First-principles data

At the HSE06 level, gallium-site technetium in wurtzite gallium nitride (charge +2, spin 1, about C3v symmetry, nucleus: Ga with 4 N at 1.94 to 1.96 Å, 5.53 Å from the atom with the most spin, mean of 3 alike) shows a ⁶⁹Ga quadrupole coupling constant of 5.90 MHz, an EFG asymmetry parameter η of 0.66 and an atomic spin population (Voronoi partitioning) of 0.000 electrons.